DFT results

LaBiO$_3$ (C2/c)
functional: DFT-r2SCAN
La 5d orbital occupancy per atom: 1.1
occupied La 5d band centre relative to the VBM: -2.08 eV
La 4f orbital occupancy per atom: 0.2
occupied La 4f band centre relative to the VBM: -1.06 eV
Bi 6s orbital occupancy per atom: 1.6
occupied Bi 6s band centre relative to the VBM: -7.80 eV

Rb$_5$H$_4$At (C2/m)
functional: r2SCAN+rVV10
average electron effective mass: 1.20 mₑ

Zr3Ni4As4 (Pm)
functional: DFT-r2SCAN
Zr 4d orbital occupancy per atom: 3.2
occupied Zr 4d band centre relative to E$_F$: -3.03 eV
Ni 3d orbital occupancy per atom: 8.9
occupied Ni 3d band centre relative to E$_F$: -2.25 eV
As 4s orbital occupancy per atom: 1.5
occupied As 4s band centre relative to E$_F$: -12.18 eV

C9H17Cl4N3O5Pt (P-1)
functional: r2SCAN+rVV10
E$_f$: -0.4 eV atom⁻¹

Cs$_2$PdIrO$_6$ (P$\bar{3}$m1)
functional: DFT-r2SCAN
Cs-site V$_{zz}$: 5.97 ×10²¹ V/m²
η of the EFG at Cs: 0.02
magnitude of C$_Q$(Cs): 0.495 MHz
highest NQR transition frequency for Cs: 0.106 MHz
O-site V$_{zz}$: -9.84 ×10²¹ V/m²
η of the EFG at O: 0.67

Tl$_2$SrHgBr$_6$ (R3)
functional: r2SCAN+rVV10
volume: 35 Å³/atom

MgCo$_3$P$_8$O$_{24}$ (C2)
functional: r2SCAN+U
Mg-site V$_{zz}$: 0.60 ×10²¹ V/m²
η of the EFG at Mg: 0.33
magnitude of C$_Q$(Mg): 2.91 MHz
highest NQR transition frequency for Mg: 0.856 MHz

Ir2B (Fdd2)
functional: DFT-r2SCAN
B-site V$_{zz}$: -0.52 ×10²¹ V/m²
η of the EFG at B: 0.60
magnitude of C$_Q$(B): 0.506 MHz
highest NQR transition frequency for B: 0.268 MHz